Calculated properties

[DFT (PBEsol)] B1 InN (remark: doubtful: the gap is so narrow that the bands may be crossed or inverted): calculated band-gap energy = 0.03 eV; vs experiment: InN (wurtzite, P63mc): band gap = 0.7 eV (298 K, approximate)